Simulation summary

formula & space group & theory & B [GPa] & G-modulus [GPa] & E-modulus [GPa] \\
\hline
Mg2PoTe & P3m1 & r²SCAN+rVV10 & 36 & 12 & 31 \\
AlB & P-3m1 & r2SCAN & 147 & 84 & 212 \\
Ba3BiO & Pm-3m & r²SCAN+rVV10 & 44 & 24 & 62 \\
ZrGeSb & P4/nmm & r²SCAN+rVV10 & 108 & 81 & 195 \\
AuBe55 & P-6 & r2SCAN & 127 & 147 & 318 \\